Q: What does rev-vdW-DF2 give for BiSb3O6 in Cm, no. 8?
A: The calculated least direct gap is 2.89 eV.

Q: What does HSE give for Li2HgSnTe4 in I-4, no. 82?
A: The calculated least direct gap is 1.78 eV, the density is 5.23 g/cm³ and the energy above competing phases is -16 meV/atom.

Q: What does r²SCAN give for Zn2Pt3O8 in R-3m, no. 166?
A: The calculated least direct gap is 0.82 eV.

Q: What does HSE give for SiS2 in P42/nmc, no. 137?
A: The calculated least direct gap is 2.96 eV.

Task: estimate the HSE result for Hg(IO3)2 in P3.
Answer: calculated least direct gap 4.32 eV

Task: estimate the HSE result for PbSb2Te4 in R-3m, no. 166.
Answer: calculated least direct gap 0.41 eV

Q: What does HSE give for Ba2NiTiO6 in P-3m1, no. 164?
A: The calculated least direct gap is 3.31 eV.

Task: estimate the HSE result for LiSbS2 in Cc, no. 9.
Answer: calculated least direct gap 1.28 eV, density 3.61 g/cm³ and energy above competing phases 38 meV/atom

Task: estimate the HSE result for Ag2ScGaF12 in P-1.
Answer: calculated least direct gap 2.50 eV

Q: What does HSE give for stannite Cu2CdSnSe4 in I-42m, no. 121?
A: The calculated least direct gap is 0.63 eV.
Experiment gives it a band gap of 0.96 eV (tetragonal).

Task: estimate the HSE result for HgUO4 in R-3m, no. 166.
Answer: calculated least direct gap 3.45 eV

Task: estimate the HSE result for cubic CsHgCl3 in Pm-3m, no. 221.
Answer: calculated least direct gap 1.92 eV

Task: estimate the HSE result for CuSi2P3 in Imm2, no. 44.
Answer: calculated least direct gap 0.29 eV and density 3.28 g/cm³

Task: estimate the HSE result for LaP3O9 in C2/m, no. 12.
Answer: calculated least direct gap 7.50 eV

Task: estimate the HSE result for Ba2SnPoO6 in Fm-3m, no. 225.
Answer: calculated least direct gap 3.84 eV and density 7.49 g/cm³

Q: What does HSE give for RbCu3Se2 in P-3m1, no. 164?
A: The calculated least direct gap is 2.87 eV, the density is 4.14 g/cm³ and the energy above competing phases is -30 meV/atom.

Q: What does PBE+D3 give for Bi2Te3 in R-3m, no. 166?
A: The calculated least direct gap is 0.27 eV.
Experiment gives it a smallest direct gap of 0.18 eV.

Task: estimate the HSE result for Sr2BiTaO6 in P21/c.
Answer: calculated least direct gap 3.61 eV, calculated band gap with spin-orbit coupling 2.84 eV, density 7.50 g/cm³ and energy above competing phases 40 meV/atom

Task: estimate the HSE result for Cs2LiGaF6 in R3m.
Answer: calculated least direct gap 8.31 eV

Q: What does HSE06+D3 give for TlHS in Cmc21, no. 36?
A: The calculated least direct gap is 2.41 eV, the density is 6.17 g/cm³ and the energy above competing phases is 40 meV/atom.

Q: What does HSE give for ordered In0.5Al0.5F2 in P4/mmm, no. 123?
A: The calculated least direct gap is 4.12 eV.

Q: What does HSE give for MgAl2HfN4 in R-3m?
A: The calculated least direct gap is 3.09 eV.

Task: estimate the HSE result for BeGa4As4Te in R3m, no. 160.
Answer: calculated least direct gap 1.26 eV

Task: estimate the HSE result for KIBrCl in C2/m, no. 12.
Answer: calculated least direct gap 2.74 eV